Formula, Method, Rigidity modulus [GPa], Young's modulus [GPa], Poisson ratio, Volumetric mass density [g/cm^3], Modulus of hydrostatic compression [GPa], Universal anisotropy index (5G_V/GR + KV/KR − 6)
beta-Tl4CrI6, r2SCAN+U+rVV10, 10.2, 25.7, 0.26, 6.81, 18.0, 0.31